First-principles data

Formula, Symmetry, System, Functional, Minimum optical phonon frequency ω_min at the Γ point (imaginary modes negative) [1/cm]
CdS2SeZn2, C222, "(001) biaxial strain, ε∥ = +1.5%, ε⊥ = 0", PET-MAD-S 1.6 (machine-learned potential), 38.09
BiCuSn, F-43m, -, PBEsol+D3(BJ), 99.35